compound; symmetry; case; functional; volume [Å³/atom]
Mg1 S6 Zn5; C222, No. 21; ε_[001] = -3%, uniaxial; PET-OMAD-S+D3(BJ) (machine-learned potential); 19.1